Calculations on a surface Mo atom (bonded to 10 Mo, and to C of the adsorbate; 0.1 Å above the adsorbate-free surface's top heavy atom; one of 2 alike) beside intact adsorbed 3-hexyne on bare Mo(110) (coverage 0.89 per nm²) with r²SCAN on r²SCAN+rVV10 geometries yield a Bader atomic charge q(Mo) in the electronic ground state of 0.29 e and a q$_{Bader}$(Mo) with the core hole (hole charge included) of -0.17 e.